Calculated properties

With PBE0-D3(BJ)//ωB97X-D3(BJ), we obtain for the EI fragmentation Co(CO)(NO)(PF<sub>3</sub>) + e⁻ → [NO]⁺ + Co(CO)(PF<sub>3</sub>) + 2e⁻ (gas phase) (remark: not checked against measurements; the double hybrid and the other functionals disagree) a thermochemical threshold energy at 0 K of 11.58 eV. Calculations on the gas-phase dissociative ionization e⁻ + n-Si4H10 → Si2H5⁺ + Si2H5 + 2 e⁻ (parent molecule: tetrasilane) with CCSD(T)//ωB97X-D3(BJ) (remark: not checked against measurements) yield a thermochemical threshold energy at 0 K of 10.79 eV. Calculations on the dissociation of an isolated SiHClBr<sub>2</sub> molecule into SiClBr<sub>2</sub> and H⁻ upon capture of a free electron with ωB97M-V//ωB97X-D3(BJ) (remark: not checked against measurements) yield a thermochemical threshold energy at 0 K of 3.05 eV. Calculations on the gas-phase dissociative electron attachment e⁻ + Si(NH2)(NMe2)2 → Si(NMe2)2 + NH2⁻ with r2SCAN-D4//ωB97X-D3(BJ) (remark: not checked against measurements) yield a thermochemical threshold energy at 0 K of 2.06 eV. With PBE0-D3(BJ)//ωB97X-D3(BJ), we obtain for the gas-phase dissociative electron attachment e⁻ + WO2H2 → WO2H⁻ + H (remark: not checked against measurements; a ground state's spin is unsure) a thermochemical threshold energy at 0 K of 1.29 eV. Calculations on the dissociation of an isolated CH<sub>2</sub>FI molecule into CH<sub>2</sub>F and I⁻ upon capture of a free electron with CCSD(T)//ωB97X-D3(BJ) (remark: not checked against measurements) yield a thermochemical threshold energy at 0 K of -0.72 eV. With ωB97M-V//ωB97X-D3(BJ), we obtain for the gas-phase electron–AlH(OSiH<sub>3</sub>) collision process yielding the Al(OSiH<sub>3</sub>)⁺ fragment ion, a neutral H atom and 2 free electrons (remark: not checked against measurements) a thermochemical threshold energy at 0 K of 10.27 eV. Calculations on dissociative electron ionization of gaseous RuH<sub>2</sub>(PF<sub>3</sub>)<sub>4</sub> to PF<sub>3</sub>, rearranged RuH<sub>2</sub>(PF<sub>3</sub>)<sub>3</sub>⁺ and 2e⁻ with ωB97M-V//ωB97X-D3(BJ) (remark: not checked against measurements) yield a thermochemical threshold energy at 0 K of 9.93 eV. With r2SCAN-D4//ωB97X-D3(BJ), we obtain for the gas-phase ion-pair formation e⁻ + SbH2(NMe2) → SbH(NMe2)⁺ + H⁻ + e⁻ (remark: not checked against measurements) a thermochemical threshold energy at 0 K of 8.64 eV. Calculations on the gas-phase dissociative electron attachment e⁻ + C3H6 → allyl⁻ + H (parent molecule: propene, allyl: allyl radical) with CCSD(T)//ωB97X-D3(BJ) (remark: not checked against measurements) yield a thermochemical threshold energy at 0 K of 3.24 eV. Calculations on the dissociation of an isolated SnH<sub>2</sub>(CF<sub>3</sub>) molecule into SnH(CF<sub>3</sub>) and H⁻ upon capture of a free electron with B2GP-PLYP-D3(BJ)//ωB97X-D3(BJ) (remark: not checked against measurements) yield a thermochemical threshold energy at 0 K of 1.27 eV. With PBE0-D3(BJ)//ωB97X-D3(BJ), we obtain for the gas-phase dissociative electron attachment e⁻ + HiPr-fmd → CH3CHNHCHNCH(CH3)2 + CH3⁻ (parent molecule: N,N'-diisopropylformamidine) (remark: not checked against measurements) a thermochemical threshold energy at 0 K of 3.39 eV. Calculations on the dissociation of an isolated WSCl molecule into WCl and S⁻ upon capture of a free electron with PBE0-D3(BJ)//ωB97X-D3(BJ) (remark: not checked against measurements) yield a thermochemical threshold energy at 0 K of 3.40 eV. With B2GP-PLYP-D3(BJ)//ωB97X-D3(BJ), we obtain for the gas-phase dissociative ionization e⁻ + Cu(acac)(SMe2) → Cu(acac)⁺ + Me2S + 2 e⁻ (acac: acetylacetonato) (remark: not checked against measurements; the double hybrid and the other functionals disagree) a thermochemical threshold energy at 0 K of 9.79 eV. Calculations on electron-impact ion-pair formation from gas-phase RuO<sub>3</sub>F giving RuO<sub>2</sub>F⁺ and O⁻ with B2GP-PLYP-D3(BJ)//ωB97X-D3(BJ) (remark: not checked against measurements; the double hybrid and the other functionals disagree; a ground state's spin is unsure; spin-contaminated) yield a thermochemical threshold energy at 0 K of 13.67 eV. With ωB97M-V//ωB97X-D3(BJ), we obtain for the gas-phase dissociative ionization e⁻ + SF2Br → SF2⁺ + Br + 2 e⁻ (remark: not checked against measurements) a thermochemical threshold energy at 0 K of 10.42 eV.